## TaMoP2Cl2 (space group P-6m2), at 1 GPa
vdW-DF results
density of states within about 0.2 eV of the Fermi energy: 0.707 states/eV per atom

## GeSiN2O (space group Cm)
LDA results
harmonic average of the effective mass of holes over crystal directions: 1.764 mₑ